Simulation summary

Ruddlesden-Popper Sr2TiO4 [I4/mmm], +1.5% biaxial strain in the (110) plane by PET-OMAD-S (machine-learned potential) -> energy relative to the unstrained cell 4.807 meV/atom, mean in-plane stress, positive in tension 3.720 GPa
alpha′-Ag3In [Pm-3m], +1% uniaxial strain along [111], other dimensions held by HSE06 (remark: doubtful: the k-mesh, or the interpolation on it, may be too coarse) -> energy relative to the unstrained cell 0.863 meV/atom, uniaxial stress, positive in tension 1.410 GPa
B₄P₃Sb [Amm2], +0.75% [001] uniaxial strain by PBEsol -> energy relative to the unstrained cell 0.575 meV/atom, uniaxial stress, positive in tension 1.944 GPa
Mg7Se2Te5 [R3m], +3.6% shear strain between [11-20] and [0001] by r2SCAN -> energy relative to the unstrained cell 1.581 meV/atom, shear stress 0.447 GPa
Si₆GeCSn₄ [C2], under biaxial strain of +2.4% in the (001) plane, other dimensions fixed by HISS -> energy relative to the unstrained cell 15.36 meV/atom, mean in-plane stress, positive in tension 4.391 GPa
Cs₃AgTe [P6₃/m], -1% [0001] uniaxial strain by LDA -> energy relative to the unstrained cell 0.447 meV/atom, uniaxial stress, positive in tension -0.355 GPa
Pd [Fm-3m], +3.6% uniaxial strain along [110] by MACE-MPA-0 (machine-learned potential) -> energy relative to the unstrained cell 6.107 meV/atom, uniaxial stress, positive in tension 3.120 GPa
Ag3NbS2TeSe [Cm], -2% biaxial strain in the (001) plane by vdW-DF3-opt1 -> energy relative to the unstrained cell 5.044 meV/atom, mean in-plane stress, positive in tension -1.469 GPa
InTaO₄ [Cmmm], (001) in-plane biaxial strain of +3% by r2SCAN -> energy relative to the unstrained cell 21.63 meV/atom, mean in-plane stress, positive in tension 9.267 GPa
PtS [P4₂/mmc], +1% [100] uniaxial strain by LDA -> energy relative to the unstrained cell 0.865 meV/atom, uniaxial stress, positive in tension 1.560 GPa
antifluorite Li₂Te, under biaxial strain of -1.5% in the (001) plane, other dimensions fixed by SevenNet-0 (machine-learned potential) -> energy relative to the unstrained cell 1.549 meV/atom, mean in-plane stress, positive in tension -0.724 GPa
Rb₂TeS₂ [Cmc2₁], (001) in-plane biaxial strain of +3% by r2SCAN -> energy relative to the unstrained cell 6.946 meV/atom, mean in-plane stress, positive in tension 1.056 GPa
Cs₂TiF₄Cl₂ [C2/m], (001) in-plane biaxial strain of -0.8% by PBEsol -> energy relative to the unstrained cell 0.331 meV/atom, mean in-plane stress, positive in tension -0.249 GPa
zincblende BeS, +1% [110] uniaxial strain by PET-OMat-S+D3(BJ) (machine-learned potential) -> energy relative to the unstrained cell 0.712 meV/atom, uniaxial stress, positive in tension 1.667 GPa
Y₂O₂Te [I4/mmm], (110) in-plane biaxial strain of +1.6% by PBEsol -> energy relative to the unstrained cell 4.869 meV/atom, mean in-plane stress, positive in tension 2.675 GPa
MgCd₃S₄ [P3m1], +3% [0001] uniaxial strain by SCAN+rVV10 -> energy relative to the unstrained cell 4.954 meV/atom, uniaxial stress, positive in tension 2.282 GPa